Calculated properties

crystal & symmetry & case & theory & remark & substitutional energy [eV] \\
\hline
Cr3Si-type Mo₃Al & - & In substituting for Al (InAl), 1 in every 8 substituted & DFT-r2SCAN & - & 1.66 \\
IrNiCu₂Al₄ & Cmm2, No. 35 & Co substituting for Ir (CoIr), 1 in every 4 substituted & SevenNet-l3i5 (machine-learned potential) & - & 1.16 \\
Ta₄WRu₃ & I4/mmm, No. 139 & Zr substituting for Ta (ZrTa), 1 in every 16 substituted & MACE-MPA-0 (machine-learned potential) & - & -0.34 \\
LaPt₄Ag & F4̄3m, No. 216 & Cu substituting for Pt (CuPt), 1 in every 16 substituted & MS0 & doubtful: it includes the strain energy of another functional's geometry & 0.61 \\
Cu₂ZnGeTe₄ & I4̄2m, No. 121 & Cr substituting for Zn (CrZn), 1 in every 4 substituted & DFT-r2SCAN & - & 0.77 \\
GaAl3N2As2 & Pm & Zn substituting for Al (site 1 of 3), 1 in 12 & MACE-MPA-0 (machine-learned potential) & - & 1.19 \\
BaAg₂In₂ & Cmme, No. 67 & Zr substituting for Ba (ZrBa), 1 in every 6 substituted & PET-OMat-S (machine-learned potential) & doubtful: the cell's symmetry or starting geometry may have kept it from a lower structure & 2.40 \\
LiNbO3-type ZnTiO₃ & - & Na substituting for Zn (NaZn), 1 in every 8 substituted & DFT-PBEsol & - & 1.12 \\
Bi₃Sb₃S₄Te₅ & P1, No. 1 & Mg substituting for Bi (MgBi) (next to 3 S and 3 Te), 1 in every 6 substituted & PET-OMat-S+D3(BJ) (machine-learned potential) & - & -1.51 \\
Cd₃Zn₃S₅Se & P1, No. 1 & Al substituting for Zn (AlZn) (site 1 of 3), 1 in every 6 substituted & DFT-r2SCAN & - & 0.85 \\
NiAg₇ & Fm3̄m, No. 225 & Cu substituting for Ag (CuAg) (next to 12 Ag), 1 in every 28 substituted & r²SCAN+rVV10 & - & 0.27 \\
Y2Pt & Pnma & Pd substituting for Pt, 1 in 8 & DFT-HSE06 & - & 0.96 \\
ZrSiP₂ & P1, No. 1 & Te substituting for P (TeP) (next to 1 Si), 1 in every 14 substituted & DFT-r2SCAN & - & 1.74 \\
Pt₂CuAl₃ & P4̄m2, No. 115 & Sn substituting for Al (SnAl) (next to 4 Pt), 1 in every 12 substituted & MACE-MPA-0 (machine-learned potential) & - & 0.94 \\
Ba2Au5Ag5 & Pmmm & Ca substituting for Ba (next to 12 Ag and 6 Au), 1 in 4 & DFT-r2SCAN & - & 0.06 \\
CaLa₂Ir & R3m, No. 160 & Sr substituting for La (SrLa) (site 1 of 2), 1 in every 14 substituted & optB88-vdW & doubtful: it includes the strain energy of another functional's geometry & 0.47 \\